DFT results

1. Co3Al2Si (space group P4/mmm), (110) surface, 3.9 Å film: r2SCAN near-Fermi-level density of states (DOS, window half-width ≈ 0.2 eV) 0.428 states/eV per atom, maximum local spin moment 1.611 Bohr magnetons
2. W$_2$IrPt (space group P4/mmm, No. 123), B$_{\mathrm{i}}^{0}$ defect, 36-atom cell: PBEsol near-Fermi-level density of states (DOS, window half-width ≈ 0.4 eV) 0.632 states/eV per atom